DFT results

Within rev-vdW-DF2, an ordered monolayer of the silanetriol C12H28O3Si (O-H* + R-Si(OH)3 → O-Si(OH)2R* + H2O, R = dodecyl) on Si(111), with one OH on each top Si atom (3.91 molecules/nm², 2 per cell) (remark: this kind of calculation missed its lab check; such changes were mostly too negative; the silanes aren't cross-linked) is found to have a work function change upon coating (vacuum level shift, no band bending) of 0.62 eV. the gas-phase dissociative electron attachment e⁻ + MgPhCl → MgCl + Ph⁻ was studied in r²SCAN-D4//ωB97X-D3(BJ) (remark: not checked against measurements), where its thermochemical reaction threshold ΔE(0 K) equals 1.91 eV. CHNH2 adsorbed on Al-terminated Ni2Al3(10-11) was studied in optB88-vdW//rev-vdW-DF2 (remark: the same calculation in rev-vdW-DF2 missed its lab check), where its energy of formation from CH4(g), NH3(g) and H2(g) equals 0.42 eV. An In atom (bonded to 5 O at 1.98 to 2.42 Å; 4.8 Å from the defect's centre; 0.6 Å into the amorphous SiO2 from the interface) at an O vacancy with added S (charge +6; 2.8 Å into the amorphous InGaZnO4 from the interface) in a stack of amorphous SiO2 film on amorphous InGaZnO4 was studied in PBEsol ΔSCF on HSE06 geometries (remark: atoms' shifts narrowly missed their lab check; one small model of the interface; includes a wider rearrangement of the stack; an unsure alignment; atoms move off their sites; the passivant doesn't stay bonded at the defect), where its ΔBE (In 3d, same atom, with defect minus without) equals 1.14 eV, its ΔEB^initial(In 3d) vs. the same atom without the defect equals 1.10 eV and its final-state relaxation contribution to the In 3d BE shift vs. the same atom with no defect equals 0.04 eV. Within r²SCAN+rVV10, polar o-phase (Pca21) Hf0.5Zr0.5O2(001) with RuAl(110) top and bottom contacts shorted together (8 cation planes thick, ordered alloy, CsCl-type RuAl strained to fit the film, abrupt single-domain model, polarization counted from cubic fluorite, with 1/2 F added for each outermost cation at its top interface, polarized toward the top interface, at the interface that the polarization points toward) (remark: not checked against measurements) is found to have a Zr(film)–Ru(electrode) contacts per unit interface area of 7.6 per nm², a d_min(Zr_film–Ru_electrode) of 2.78 angstrom, an average Zr(film)–Ru(electrode) contact distance of 3.22 angstrom, a Hf(film)–Ru(electrode) contacts per unit interface area of 7.6 per nm², a d_min(Hf_film–Ru_electrode) of 2.89 angstrom and an average Hf(film)–Ru(electrode) contact distance of 3.22 angstrom. Within RPBE//r²SCAN+rVV10, the reaction 1/2 I2(g) → I(surface) on I-adsorbed Ru(10-10) (θ = 8.7 I/nm², initially adsorbate-free surface) (0.92 nm² surface cell) (remark: r2SCAN+rVV10 missed its lab check; its electronic state is in doubt; r2SCAN+rVV10's magnetism here may be an artefact) is found to have a mean energy change of the reaction on going from zero to this coverage of -1.22 eV and a mean ΔE_rxn from 6.5 nm⁻² up to this coverage of -0.07 eV. polar orthorhombic (Pca21) HfO2 with Al on 6.25% of the cation sites, Gd on 6.25% of the cation sites and compensating vacancies on 3.12% of the O sites (stress-free, one quasi-random Hf28Al2Gd2O62 cell, uniform polarization reversal with oxygen crossing the cation planes, through Pbcm) was studied in r²SCAN+rVV10 (remark: this method missed its lab check; the polar phase is strongly distorted; real films switch at far lower fields), where its intrinsic coercive field from the maximum slope of the switching path, forward equals 16.1 MV/cm and its Ec,int from the path's maximum slope, backward direction equals 13.8 MV/cm. Within HSE06 (relaxed in HSE06), H_i in a-In-Ga-Zn-O (In:Ga:Zn = 3:1:1) (sample-averaged, EF = CBM, ½H2 reference) (remark: a learned potential made the glass; the activation energy is too high, to judge by measurements) is found to have a combined formation (lowest) and long-range migration energy, E_f + Eb, in the +1 charge state of 0.03 eV. The etch step HBr(g) → Br (on 1 Zr) + H (on 1 O) (HBr splitting its H-Br bond, starting over Zr and O) on fluorinated monoclinic ZrO2(001), with 7.5 bridging F per nm² (1.07 nm² surface cell) was studied in r²SCAN+rVV10, where its computed band gap of the thin slab before the reaction step, including surface states equals 4.43 eV and its computed thin-slab band gap including surface states with the products adsorbed equals 3.25 eV. Within r2SCAN, one nitrogen atom introduced into the amorphous Ta50N32O18 structure (in one cell, at the highest saddle of the easiest endless path, with nearby atoms Ta 1.95, Ta 1.96, Ta 2.02, Ta 2.15 Å away) (remark: a learned potential made the glass) is found to have a net Bader charge of the nitrogen atom of -1.54 e, a N partial volume (approx.) of 9.8 Å3 and a maximum host-atom displacement (Ta atom) of 0.24 angstrom. Within r²SCAN with a full core hole, the mean spectrum of 8 random O atoms in amorphous 1:4:1 indium-gallium-zinc oxide (undefected host, quenched structure no. 7, broadening width 1 eV, energies corrected to reproduce the experimental peak in ZnO) (remark: not checked against measurements; a learned potential made the glass) is found to have an absorption cross-section at the only O K-edge peak of 0.96 Mb. Within DD-r²SCAN, Mg on Ga's site next to a vacancy of Ga in wurtzite GaN (P63mc) (net spin 0 μB at charge 0 and 1 μB at charge -1, in a metastable form at charge -1) (remark: a lower electronic state was found; such barriers missed their lab check, and real ones can be far lower) is found to have an Eb,n (classical, CC diagram, q = 0 before capture) of 0.11 eV, a Marcus electron-capture barrier, q = 0 of 0.09 eV, a classical barrier for hole capture at charge state -1 (configuration-coordinate diagram) of 0.40 eV and a Marcus barrier for hole capture in charge state -1 of 0.22 eV. Within r2SCAN, Fe on Nb's site in ferroelectric LiNbO3 (R3c) (remark: this charge state isn't settled) is found to have a nearest-neighbour Fe–O distance, charge state +6 of 1.71 angstrom, a distance of the Fe atom from the lattice site, charge +6 of 0.82 angstrom, a nearest-neighbour Fe–O distance, charge state -4 of 1.96 angstrom, a distance of the Fe atom from the lattice site, charge -4 of 0.08 angstrom, a nearest-neighbour Fe–O distance, charge state -5 of 1.95 angstrom and a distance of the Fe atom from the lattice site, charge -5 of 0.08 angstrom. An O vacancy (charge +2; 0.5 Å into the amorphous HfO2 from the interface; nearest its centre are O at 1.3 Å, Hf at 1.7 Å and O at 1.9 Å) in a stack of amorphous HfO2 film on amorphous Al2O3 was studied in PBEsol on HSE06 geometries (remark: atoms' shifts narrowly missed their lab check; one small model of the interface; includes a wider rearrangement of the stack; atoms move off their sites), where its defect-induced initial-state Hf 4f CLS of a single atom at 3.2 Å from the centre of the defect equals -0.30 eV, its defect-induced ΔEB(O 1s) (initial state, one atom 3.6 Å from the defect center, lower of 2 distinct values there) equals 0.29 eV, its initial-state O 1s core-level shift (CLS) in binding energy due to the defect for a single atom at 3.6 Å from its centre (higher in value of 2 inequivalent sites there) equals 0.60 eV, its defect-induced initial-state Hf 4f CLS of a single atom at 3.8 Å from the centre of the defect equals 0.53 eV and its defect-induced initial-state O 1s CLS of a single atom at 3.9 Å from the centre of the defect equals 0.64 eV. Within optB88-vdW//rev-vdW-DF2, SiH2I2* → SiHI2* + H* on the Si-terminated tetragonal MoSi2(112) surface with 9.7 CO/nm² preadsorbed (surface cell area 1.24 nm²) (remark: the same calculation in rev-vdW-DF2 missed its lab check on clean surfaces' barriers; the layer has a lower arrangement that the search missed; the surface itself rearranges; counts from the reactant's rearranged layer; the top may be too high, as its layer is in a higher form than the reactant's; may include a further rebuilding of the surface) is found to have an apparent activation barrier, referenced to the gas-phase reactant of 2.97 eV. An O atom (bonded to 1 Ga and 2 Zn; 2.35 Å from the defect) at an O vacancy holding two H (charge +2; as one H on metal and a hydroxyl; the missing O was bonded to 1 Ga and 2 Zn; nearest metals Ga at 1.9 Å, Zn at 2.0 Å, Zn at 2.5 Å, Ga at 3.3 Å and Zn at 3.4 Å) in amorphous 1:1:2 indium-gallium-zinc oxide was studied in r2SCAN (remark: not checked against measurements; a learned potential made the glass; without the cell's charged background, about 0.2 eV higher per unit of positive charge; with the core hole its sign may differ), where its O 1s XPS binding energy shift (initial-state approximation) referenced to the mean of all O sites in the defect-free film equals 0.49 eV and its initial-state contribution to the O 1s binding energy shift, referenced to the same atom with no defect present equals 0.70 eV. SiI3CH2CHCH2* → SiI2CH2CHCH2* + I* on Co/Si-terminated CoSi2(110) was studied in harmonic transition-state theory on optB88-vdW//rev-vdW-DF2 (remark: the same calculation in rev-vdW-DF2 missed its lab check on barriers), where its lg(k_fwd/s⁻¹) at 200 °C equals 6.2, its lg(k_fwd/s⁻¹) at 300 °C equals 7.4, its lg(k_fwd/s⁻¹) at 400 °C equals 8.2, its log10(k_rev/s⁻¹) at 300 °C, per site at unit coverages equals -5.8 and its log10 of the reaction probability per incident gas molecule at 300 °C equals 0.0. Within HSE06 on r²SCAN geometries, an O atom (bonded to 1 In and 3 Zn at 2.01 to 2.10 Å) in amorphous In-Zn oxide (In:Zn = 1:3) (defect-free, quenched sample 6) (remark: such values missed their lab check; a learned potential made the glass; the sign means little, as η is near 1) is found to have a NQCC C_Q for ¹⁷O of 2.38 MHz. A W atom (bonded to 4 N, and to O of the surface) of intact adsorbed W(NtBu)2(NMe2)2 on hydroxylated m-HfO2(-111) with terminal and bridging OH coverages of 2.3 and 2.3 nm⁻² (0.57 nm⁻² coverage) was studied in r²SCAN+rVV10 (remark: at best metastable, as a reacted form is lower), where its shortest W–N bond equals 1.74 angstrom, its longest W-N bond distance equals 2.17 angstrom, its d(W–O_surf) equals 2.18 angstrom and its z − z(top heavy atom of the adsorbate-free surface) equals 1.2 angstrom. Within RPBE//r²SCAN+rVV10, the reaction 1/2 Cl2(g) → Cl(surface) on Cl-adsorbed InP(110) (θ = 12.2 Cl/nm², initially adsorbate-free surface) (1.47 nm² surface cell) (remark: r2SCAN+rVV10 missed its lab check on metals; a rebuilt layer, which a real surface needn't reach) is found to have a mean ΔE_rxn from 10.9 nm⁻² up to this coverage of -0.73 eV. GaN (P63mc) with Sn on 1.39% of the N sites (6.1×10²⁰ cm⁻³) (periodic array of neutral dopants, at the undoped r2SCAN lattice, no spin-orbit coupling) was studied in r2SCAN (remark: not checked against measurements), where its computed mean in-gap impurity-band position ⟨EIB⟩ − E_VBM (majority spin) equals 1.19 eV, its computed minimum energy E_min of the impurity-derived majority-spin gap states (vs. VBM) equals 1.10 eV, its computed upper limit of the majority-spin band of impurity gap states above the valence-band maximum (VBM) equals 1.25 eV, its occupancy of the majority-spin in-gap impurity band equals 100 %, its Sn site-projected character of the majority-spin impurity band (IB) within the bandgap equals 33 % and its weight of the majority-spin in-gap impurity band on the neighbors of Sn equals 22 %. Within DD-PBE0, H interstitial in an amorphous In-Sn mixed oxide (In:Sn = 5:1 by moles of metal) (155-atom model no. 6, EF = E_CBM, chemical potential from ½H2) (remark: a learned potential made the glass; not checked against measurements; includes a lasting rearrangement of the glass) is found to have a ΔEf of OH adjacent to two trapped electrons at its lowest-energy site (q = -1) of 0.67 eV. Within r2SCAN, substitutional Nb at the Rh site of the Σ5 (310)[001] symmetric tilt grain boundary in CsCl-type RhAl (1 solute atom per 0.84 nm²) (remark: not checked against measurements) is found to have a free-surface minus interface segregation energy per solute atom (Rice-Wang, negative = embrittling), with the solute at its as-cleaved surface site of 1.04 eV, a solute-induced change in work of separation, without solute migration to a more stable surface site of 0.20 J m-2 and a ΔE_seg,surf vs substitutional site in bulk RhAl, as-cleaved solute position, negative if bound of -0.75 eV. Within rev-vdW-DF2, the transition state for diffusion of B into the Ni-terminated δ-Ni2Si(100) surface (b < a < c, 1.9 × 10¹⁴ cm⁻² B, connecting the most stable on-surface and ≤2.15 Å subsurface sites) is found to have a vertical position of B above the clean surface's outermost atoms of -0.67 angstrom, a d_min(B–Ni) of 1.86 angstrom, a d_min(B–Si) of 2.02 angstrom and a net Bader charge of B of -0.29 e.